First-principles data

We ran HSE06-D3(BJ)//r²SCAN+rVV10 on the reaction O-AlCl2* + H2 → O-AlHCl* + HCl (co-reactant's ligand exchange; following O-H* + AlCl3 → O-AlCl2* + HCl; the grafted Al is bonded to one O and one OH of the surface) on α-cristobalite SiO2(101) with 4.9 single silanols per nm² (1.63 nm² cell) and found that its computed gap of the thin slab with its surface states (before the step) is 7.32 eV, its highest occupied level of the slab (before the step, relative to vacuum) is -9.05 eV, its lowest unoccupied level of the slab (before the step, relative to vacuum) is -1.74 eV, its computed gap of the thin slab with its surface states (at the transition state) is 6.65 eV, its computed gap of the thin slab with its surface states (after the step, with any gaseous product gone) is 6.98 eV and its highest occupied level of the slab (after the step, with any gaseous product gone, relative to vacuum) is -8.55 eV.
We ran HSE06-D3(BJ)//r²SCAN+rVV10 on the reaction N-H* + AlCl3 → N-AlCl2* + HCl (first ligand exchange) on NH2/H-terminated Si(100)-(2×1) (one of each per dimer, all NH2 on the same side of the dimer row) (1.18 nm² surface cell) (remark: its k-points omit Γ, so the gap may be too wide) and found that its computed gap of the thin slab with its surface states (before the step) is 1.96 eV, its highest occupied level of the slab (before the step, relative to vacuum) is -4.84 eV, its lowest unoccupied level of the slab (before the step, relative to vacuum) is -2.87 eV, its computed gap of the thin slab with its surface states (after the step, with any gaseous product gone) is 1.97 eV, its highest occupied level of the slab (after the step, with any gaseous product gone, relative to vacuum) is -5.83 eV and its lowest unoccupied level of the slab (after the step, with any gaseous product gone, relative to vacuum) is -3.86 eV.